{"compound": "AgVNO5", "space_group": "#12", "method": "r2SCAN+U+rVV10", "volume [Å³/atom]": 12}
{"compound": "MgW2N4", "space_group": "R-3m", "method": "r2SCAN", "volume [Å³/atom]": 10}
{"compound": "MnNb2N3", "space_group": "#63", "method": "r2SCAN", "volume [Å³/atom]": 11}
{"compound": "Au5Ge2As3", "space_group": "#62", "method": "r2SCAN+rVV10", "volume [Å³/atom]": 20}
{"compound": "Bi2CrS4", "space_group": "#2", "method": "r2SCAN+rVV10", "volume [Å³/atom]": 22}
{"compound": "SnAs4", "space_group": "#88", "method": "r2SCAN", "volume [Å³/atom]": 25}
{"compound": "Mg5CrAs4", "space_group": "P21/c", "method": "r2SCAN+rVV10", "volume [Å³/atom]": 21}
{"compound": "SrTaSO7", "space_group": "#8", "method": "r2SCAN", "volume [Å³/atom]": 13}
{"compound": "RhAu3Sb2", "space_group": "#14", "method": "r2SCAN+rVV10", "volume [Å³/atom]": 20}
{"compound": "Ga5Ge2", "space_group": "#12", "method": "r2SCAN", "volume [Å³/atom]": 23}
{"compound": "Y2GeTe4", "space_group": "#123", "method": "r2SCAN+rVV10", "volume [Å³/atom]": 33}
{"compound": "ordered Ge0.5Si0.5Se2", "space_group": "#82", "method": "r2SCAN+rVV10", "volume [Å³/atom]": 26}